AlInMgTe4 (I-4), vacant In site (Va_{In})
functional: r2SCAN+rVV10 with HSE06 band edges
remark: further charges may be stable
triple acceptor level (2-/3-) above Ev: 1.80 eV
triple acceptor level (2-/3-) below Ec: 0.38 eV

NaTl-type ZnLi(111), terminated by Li over Zn
functional: r2SCAN
surface energy σ: 0.74 J m⁻²